First-principles data

Sb2O2Se (space group Immm, no. 71) (under an applied pressure of 2 GPa) was studied in PBEsol, where its density of electronic states g(E) within roughly 0.2 eV on either side of the Fermi level equals 0.092 states/eV per atom.
Within PBEsol+SOC, Re3Pt (space group Pm-3m) (on the lattice of Mn3Pt) is found to have a density of electronic states g(E) within roughly 0.2 eV on either side of the Fermi level of 0.722 states/eV per atom.
RhPt2Cu4Ni (space group I4/mmm, no. 139) ((001)-plane biaxial strain: -1.5%) was studied in r2SCAN, where its density of electronic states g(E) within roughly 0.2 eV on either side of the Fermi level equals 1.236 states/eV per atom, its E_strain equals 3.017 meV/atom and its average in-plane normal stress (+ tensile, − compressive) equals -2.731 GPa.
niobium monotelluride (NbTe) (space group P6_3/mmc, no. 194) was studied in r2SCAN+rVV10, where its density of electronic states g(E) within roughly 0.2 eV on either side of the Fermi level equals 0.664 states/eV per atom and its average Fermi velocity equals 4.658 10⁵ m/s.
Within WC, MnAu5Ag2 (space group I4/mmm) is found to have a density of electronic states g(E) within roughly 0.2 eV on either side of the Fermi level of 0.322 states/eV per atom, a spin polarisation of the electronic states near the Fermi level of -11.08 % and a maximum local spin moment of 4.083 μB.
TiVB6 (space group Cm) was studied in PBEsol, where its density of electronic states g(E) within roughly 0.2 eV on either side of the Fermi level equals 0.216 states/eV per atom, its Hill shear modulus equals 244.0 GPa, its polycrystalline Young's modulus (Hill) equals 556.5 GPa, its ν_VRH equals 0.140, its longitudinal wave speed cL in a polycrystal equals 11.68 km/s and its transverse acoustic velocity vT in polycrystalline form equals 7.552 km/s.
Within OFR2, Lu3Zn4Si2 (space group P-62m, no. 189) is found to have a density of electronic states g(E) within roughly 0.2 eV on either side of the Fermi level of 0.345 states/eV per atom.
CeSeF (space group P4/nmm) was studied in PBEsol, where its density of electronic states g(E) within roughly 0.2 eV on either side of the Fermi level equals 2.510 states/eV per atom, its spin polarisation of the electronic states near the Fermi level equals 96.93 % and its maximum local spin moment equals 0.911 μB.
HfSiC2 (space group Pmm2, no. 25) was studied in vdW-DF, where its density of electronic states g(E) within roughly 0.2 eV on either side of the Fermi level equals 0.371 states/eV per atom and its average Fermi velocity equals 5.794 10⁵ m/s.
Ba2Pt4GeSb3 (space group P-4m2, no. 115) (biaxially strained by +2.4% in the (110) plane, cell otherwise fixed) was studied in r2SCAN (remark: doubtful), where its density of electronic states g(E) within roughly 0.2 eV on either side of the Fermi level equals 0.555 states/eV per atom.
Within r2SCAN, PdCoNiAuIn6 (space group Pm, no. 6) ((001)-plane biaxial strain: -1.5%) is found to have a density of electronic states g(E) within roughly 0.2 eV on either side of the Fermi level of 0.342 states/eV per atom and an average in-plane normal stress (+ tensile, − compressive) of -2.676 GPa.
Within LDA, SrSiS3 (space group Pm-3m) is found to have a density of electronic states g(E) within roughly 0.2 eV on either side of the Fermi level of 0.371 states/eV per atom.
Within rSCAN, B2 RhGa (space group Pm-3m) is found to have a density of electronic states g(E) within roughly 0.2 eV on either side of the Fermi level of 0.398 states/eV per atom and an average Fermi velocity of 4.912 10⁵ m/s.
Fe2PdCo6 (space group C2/m, no. 12) was studied in HSE06, where its density of electronic states g(E) within roughly 0.2 eV on either side of the Fermi level equals 0.393 states/eV per atom, its spin polarisation of the electronic states near the Fermi level equals -46.85 % and its maximum local spin moment equals 3.309 μB.
NbAl6 (space group C2/m, no. 12) (+1.6% uniaxial deformation along [001]) was studied in r2SCAN+SOC, where its density of electronic states g(E) within roughly 0.2 eV on either side of the Fermi level equals 0.449 states/eV per atom.
CuCoAl2 (space group P4/mmm) was studied in r2SCAN, where its density of electronic states g(E) within roughly 0.2 eV on either side of the Fermi level equals 0.492 states/eV per atom and its average Fermi velocity equals 4.955 10⁵ m/s.
Within PBEsol, Mn7Ru (space group I4/mmm) (remark: not the ground state; doubtful) is found to have a density of electronic states g(E) within roughly 0.2 eV on either side of the Fermi level of 1.473 states/eV per atom.
Cu2Se3 (space group Cmcm, no. 63) was studied in rev-vdW-DF2, where its density of electronic states g(E) within roughly 0.2 eV on either side of the Fermi level equals 0.478 states/eV per atom.
Within MS-PBEl, MgIrSn2 (space group Cmcm, no. 63) (+1.5% uniaxial deformation along [001]) is found to have a density of electronic states g(E) within roughly 0.2 eV on either side of the Fermi level of 0.277 states/eV per atom.
BiNi2GaO6 (space group R3, no. 146) (biaxially strained by -3.6% in the (11-20) plane, cell otherwise fixed) was studied in PBEsol, where its density of electronic states g(E) within roughly 0.2 eV on either side of the Fermi level equals 0.361 states/eV per atom, its spin polarisation of the electronic states near the Fermi level equals -17.72 %, its maximum local spin moment equals 0.911 μB, its E_strain equals 32.90 meV/atom and its average in-plane normal stress (+ tensile, − compressive) equals -15.19 GPa.
CrNb2CN2 (space group I4/mmm, no. 139) was studied in PBEsol+SOC, where its density of electronic states g(E) within roughly 0.2 eV on either side of the Fermi level equals 0.428 states/eV per atom, its maximum local spin moment equals 1.824 μB and its maximum absolute m_orb over all atomic sites equals 0.023 μB.
hexagonal tricobalt nitride ((10-10)-plane biaxial strain: -0.8%) was studied in PBEsol, where its density of electronic states g(E) within roughly 0.2 eV on either side of the Fermi level equals 1.201 states/eV per atom, its spin polarisation of the electronic states near the Fermi level equals -41.43 %, its maximum local spin moment equals 0.832 μB, its E_strain equals 1.403 meV/atom and its average in-plane normal stress (+ tensile, − compressive) equals -3.131 GPa.
LaLuAsBi (space group R3m, no. 160) ((0001)-plane biaxial strain: -1.5%) was studied in r2SCAN, where its density of electronic states g(E) within roughly 0.2 eV on either side of the Fermi level equals 0.140 states/eV per atom, its E_strain equals 4.969 meV/atom and its average in-plane normal stress (+ tensile, − compressive) equals -1.689 GPa.
CuInGaTe4 (space group P222, no. 16) was studied in r2SCAN, where its density of electronic states g(E) within roughly 0.2 eV on either side of the Fermi level equals 0.563 states/eV per atom.
Within HSE06, MnPdP (space group P-62m, no. 189) (remark: not the ground state) is found to have a density of electronic states g(E) within roughly 0.2 eV on either side of the Fermi level of 0.220 states/eV per atom, a spin polarisation of the electronic states near the Fermi level of 79.45 % and a maximum local spin moment of 4.327 μB.
PdPt5B2 (space group Immm, no. 71) was studied in HSE06, where its density of electronic states g(E) within roughly 0.2 eV on either side of the Fermi level equals 0.357 states/eV per atom.
Mg4RhPd2Ag (space group R-3m, no. 166) (using the Mg4RhNi2Ag cell parameters) was studied in optB88-vdW, where its density of electronic states g(E) within roughly 0.2 eV on either side of the Fermi level equals 0.404 states/eV per atom.
Within HISS, Mg3RuPd2InGa2 (space group Amm2, no. 38) is found to have a density of electronic states g(E) within roughly 0.2 eV on either side of the Fermi level of 0.253 states/eV per atom.
Within HSE06, Pt2NiCo3 (space group C2/m) is found to have a density of electronic states g(E) within roughly 0.2 eV on either side of the Fermi level of 0.330 states/eV per atom, a spin polarisation of the electronic states near the Fermi level of -23.53 % and a maximum local spin moment of 2.275 μB.
CaScAg2Ge2 (space group P-3m1) was studied in PBEsol, where its density of electronic states g(E) within roughly 0.2 eV on either side of the Fermi level equals 0.390 states/eV per atom.
Within LAK, CaLi (space group Pm-3m, no. 221) is found to have a density of electronic states g(E) within roughly 0.2 eV on either side of the Fermi level of 0.821 states/eV per atom and an average Fermi velocity of 6.285 10⁵ m/s.
Fe4PtNi3 (space group C2/m, no. 12) was studied in r2SCAN, where its density of electronic states g(E) within roughly 0.2 eV on either side of the Fermi level equals 0.554 states/eV per atom, its spin polarisation of the electronic states near the Fermi level equals -53.67 % and its maximum local spin moment equals 2.967 μB.